Task: estimate the r2SCAN result for cubic Mg₂Sc₆O (Fm3̄m).
Answer: density of states within about 0.4 eV of the Fermi level 0.996 states/eV per atom